First-principles data

Calculations on a surface N atom (bonded to 2 H and Si, and to Al of the adsorbate; donating an H bond to N; level with the adsorbate-free surface's top heavy atom; one of 2 alike) beside the adsorbed product of the step N-H* + AlMe3 → N-AlMe2* + CH4 on β-Si3N4(0001) with 6.0 NH2 and 6.0 NH per nm² (coverage 0.67 per nm²) with r2SCAN ΔSCF on r2SCAN+rVV10 geometries (remark: its lab check passed, but had no case like this; the product may have lower forms) yield a core-level N 1s binding energy (from the vacuum level of the adsorbate-free surface, calibrated to one measured line) of 402.58 eV, a core-level N 1s binding-energy shift (relative to the substrate's own line) of 2.16 eV, an initial-state part of the N 1s shift (relative to the substrate's own line) of 1.34 eV and a final-state (screening) part of the N 1s shift (relative to the substrate's own line) of 0.82 eV.